First-principles data

HSE06 predicts that tetragonal CuZn2AlS4 (I-42m, no. 121) has a calculated lowest direct bandgap of 3.09 eV.
r2SCAN predicts that a cubic CaF2(1 1 1) slab (Fm-3m, no. 225) has a specific surface energy of 0.49 J m-2. In the lab, the (111) surface of CaF2 (Fm-3m) shows a surface energy of 0.45 J/m² (fluorite, single crystal, (111) face, cleavage).
RPBE gives a Mg6Cu16Si7-type Hf6Ni16Ge7(1 1 0) slab a DFT-RPBE OH adsorption energy of -1.83 eV, an adsorption energy of atomic chlorine at the GGA-RPBE level of -2.22 eV and a DFT-RPBE adsorption energy of atomic chlorine minus that of OH of -0.389 eV.
the study of doping limits (r2SCAN, against HSE06's band edges) predicts that Tb(CN2)F (Cmcm) has a depth of the n-type pinning level below the bottom of the conduction band of 0.24 eV and a p-type doping limit above the VBM of 1.81 eV.
TDDFT on the F centre (PBE0, in an embedded cluster) predicts that tetragonal RbNaO (P4/nmm, no. 129) has a TDDFT mean energy of the F-centre absorption band of 3.33 eV, a position of the lowest-energy component of the F-center band from time-dependent DFT of 3.25 eV and a F-center band splitting (TDDFT) of 0.11 eV.
r2SCAN gives orthorhombic GdThTe6 (Amm2, no. 38) a max. atomic moment of 7.07 μB and an energy by which FM order is favored over the best competing order of -5 meV per magnetic atom.
r2SCAN+rVV10 gives monoclinic TeSe4 (Cc, no. 9) an E_form of 0.11 eV/atom.
r2SCAN+U, scaled to measurement gives orthorhombic BaMgF4 (Cmcm, no. 63) a photoluminescence (PL) emission energy of divalent manganese from r2SCAN with a Hubbard U correction of 1.86 eV.
HSE06 with spin-orbit coupling where it matters, over all directions predicts that tetragonal LaZn2PN4 (I-42m, no. 121) has a m_e* of 0.34 mₑ.
r2SCAN predicts that a monoclinic La5Al2(1 1 -3) slab (C2/c, no. 15) has an E_vac − E_F of 3.16 eV.
r2SCAN predicts that a trigonal LaFeTeO6(10-11) slab (P312, no. 149) (remark: may be polar) has a specific surface energy of 1.08 J m-2.
r2SCAN predicts that Pd3As (Pnma) has an atomic volume of 15.7 Å³ per atom.
G0W0 with spin-orbit coupling gives trigonal HgRe2O8 (P-3m1, no. 164) a calculated band-gap energy of 5.47 eV.
PBEsol gives BiSc3Te2 (Immm) (remark: 100% if the elements aren't told apart) a Wulff area ratio A_{hkl}/A_total for the dominant form of 67 %.
r2SCAN predicts that an orthorhombic Ba3AlO5(1 1 1) slab (Pnma, no. 62) has a specific surface energy of 0.66 J m-2.
r2SCAN predicts that trigonal Be35RhO36 (P3m1, no. 156) has an atomic volume of 7.0 Å³ per atom.